Computed values

Ag1 Au1 Ga4 (#31), biaxial ε∥ = +1.6%, (010) plane by PBEsol -> DOS near EF (about ±0.4 eV) 0.330 states/eV per atom, strain energy 3.466 meV atom⁻¹, half-trace of the in-plane stress tensor (compression negative) 1.876 GPa
Pb2 Se3 Sn1 (#47) by SCAN -> DOS near EF (about ±0.4 eV) 0.340 states/eV per atom
Hf1 Mo2 Si2 Zr1 (#26), biaxially strained by +1.6% in the (001) plane, cell otherwise fixed by PBEsol -> DOS near EF (about ±0.4 eV) 0.483 states/eV per atom, strain energy 10.95 meV atom⁻¹, half-trace of the in-plane stress tensor (compression negative) 6.644 GPa
Mo2 Nb1 S8 Ti1 (#156), biaxial ε∥ = +2%, (0001) plane by r2SCAN+rVV10 -> DOS near EF (about ±0.4 eV) 0.303 states/eV per atom
Ag12Sn3Sb (Pmm2), +0.8% uniaxial strain along [001] by PBEsol -> DOS near EF (about ±0.4 eV) 0.260 states/eV per atom, strain energy 0.233 meV atom⁻¹, axial stress under uniaxial loading (tensile positive) 0.488 GPa
Mo1 Nb2 Ru9 (#123), biaxial ε∥ = -1.5%, (110) plane by PBE -> DOS near EF (about ±0.4 eV) 1.034 states/eV per atom, strain energy 12.40 meV atom⁻¹, half-trace of the in-plane stress tensor (compression negative) -9.036 GPa
polarite (BiPd), +1% uniaxial deformation along [100] by LAK -> DOS near EF (about ±0.4 eV) 0.443 states/eV per atom
Al3 Ru2 Ti1 (#47), cell parameters taken from Ru2CoAl3 by rev-vdW-DF2 -> DOS near EF (about ±0.4 eV) 0.598 states/eV per atom